Formula  System  Theory  Remark  Mean electrostatic potential at the atomic positions in layer 2 referenced to that in layer 1 (bottom layer counted first) [mV]  Mean electrostatic potential at the atomic positions in layer 3 referenced to that in layer 2 (bottom layer counted first) [mV]  Mean electrostatic potential at the atomic positions in layer 4 referenced to that in layer 3 (bottom layer counted first) [mV]
4-layer stack of BN in Ab Bc Ca Ab stacking  stacking sequence read from the bottom up, capital letters denote anions  rev-vdW-DF2  not checked against measurements  162.6  141.3  108.0
a 4-layer stack of WSe2 in AbA BcB AbA BcB stacking  sites lettered from the bottom, anions in capitals  rev-vdW-DF2  not checked against measurements  -41.0  50.3  -60.9